DFT results

DFT-r2SCAN predicts that an O atom (bonded to 1 In, 1 Ga and 2 Zn; to 1 In and 3 Zn without the defect; 3.68 Å from the defect) at an O vacancy holding one H (charge -1; as H on metal; the missing O was bonded to 1 Ga and 2 Zn; nearest metals Ga at 1.6 Å, Zn at 2.4 Å, Zn at 2.8 Å, Zn at 3.3 Å and Ga at 3.3 Å) in low-density a-InGaZnO4 model with ρ = 5.53 g·cm⁻³ (remark: such values missed their lab check; a learned potential made the glass; metals trap two of the electrons, and in HSE06 such forms are almost never as stable as charge +1) has a quadrupole coupling C_Q of ¹⁷O of -1.75 MHz and a field-gradient asymmetry η of 0.49.